Calculated properties

Task: estimate the DFT (r2SCAN) result for a Ga atom (bonded to 5 O; 3.37 Å from the defect) at an O vacancy (charge 0; the missing O was bonded to 2 In and 1 Ga; nearest metals In at 1.7 Å, In at 2.1 Å, Ga at 2.4 Å, Ga at 3.1 Å and Ga at 3.4 Å) in a-InGaZnO4 (cooling rate 270 K/ps) (remark: not checked against measurements; a learned potential made the glass; the structure isn't a minimum in HSE06; with the core hole its sign may differ).
Answer: initial-state Ga 1s binding-energy shift (relative to its element's mean in the defect-free film) 0.10 eV and initial-state Ga 1s binding-energy shift (relative to the same atom without the defect) -0.02 eV